Simulation summary

crystal; space group; case; method; remark; energy of substitution [eV]
tetragonal NiPtMo6; P4/mmm, tetragonal; Re atom occupying a Mo lattice site (ReMo) (next to 8 Mo and 4 Ni), 1 in 24; DFT-PBEsol; -; -0.38
AuCu2SbS4; I-42m; Cd substituting for Au, 1 in 4; AM05; doubtful: it includes the strain energy of another functional's geometry; -1.38
tetragonal ordered In0.75Ga0.25N; P-4m2, tetragonal; B atom occupying a Ga lattice site (BGa), 1 in 8; DFT (LDA); doubtful: it includes the strain energy of another functional's geometry; 1.04
monoclinic Sn3AlCa4; C2/c, monoclinic; Sc atom occupying a Ca lattice site (ScCa), 1 in 16; hybrid DFT (HSE06); -; 0.55
orthorhombic Pd3B; Pnma, orthorhombic; Cu atom occupying a Pd lattice site (CuPd) (13-fold site), 1 in 24; DFT (r2SCAN); -; 0.41
MnNi3Zn2; P4/mmm; Al substituting for Zn, 1 in 8; BEEF-vdW; doubtful: it includes the strain energy of another functional's geometry; -0.85
cubic IrMnCrSi; F-43m, cubic; As atom occupying a Si lattice site (AsSi), 1 in 8; r2SCAN+rVV10; -; 1.50
hexagonal NbSe2 (niobium diselenide); P6_3/mmc, hexagonal; Pd atom occupying a Nb lattice site (PdNb) (site 2 of 2), 1 in 16; OFR2; doubtful: it includes the strain energy of another functional's geometry; 2.06
orthorhombic Li2SiO3 (lithium metasilicate); Cmc2_1, orthorhombic; Ge atom occupying a Si lattice site (GeSi), 1 in 6; DFT-PBEsol; -; 3.52
TaMo3Se6Te2; P3m1; Sb substituting for Mo (site 2 of 3), 1 in 9; rVV10; -; 3.18
monoclinic Ti5GeSb2; C2/c, monoclinic; In atom occupying a Ge lattice site (InGe), 1 in 4; MACE-MPA-0 (machine-learned potential); -; 1.66
orthorhombic AlCu3Ca4; Pmm2, orthorhombic; Pt atom occupying a Cu lattice site (PtCu) (site 1 of 3), 1 in 12; DFT (r2SCAN); -; -2.07